Simulation summary

formula  space group  case  functional  remark  result
monoclinic Y3Pt2Ni  P21/m, #11  (100) slab, 10.9 Å thick layer  HISS  -  density of states within about 0.2 eV of the Fermi energy 0.518 states/eV per atom
tetragonal SnSi5C6  P-4m2, #115  neutral tin vacancy (V_Sn), 48 atoms per supercell  PBE0  doubtful  M_tot per cell 2 μ_B; highest spin moment of any atom 0.273 μ_B